Simulation summary

Formula  System  Functional  Remark  Result
α-cristobalite SiO2(101) with 4.9 single silanols per nm²  band of the O-H stretch of weakly hydrogen-bonded OH bonded to Si (3 modes per cell) at the reacting site before the step O-H* + Si(nPr)(OMe)3 → O-Si(nPr)(OMe)2* + MeOH, 1.6 nm² cell  r²SCAN+rVV10  not checked against measurements  infrared intensity (per cell, field normal to the surface) 54 km/mol
hydrogen-covered 2×1 silicon (001) surface  band of the bend of SiH bonded to three Si (4 modes per cell) at the reacting site after the step H* + H* → H2(g) (with one atom from each of two neighbouring top atoms that aren't dimerised (SiH-H and SiH-H); each site atom also has an outer H), cell area 2.4 nm²  DFT (PBEsol)  not checked against measurements; the product may have lower forms; rough, from few k-points  infrared intensity (per cell, summed over both in-plane directions) 1200 km/mol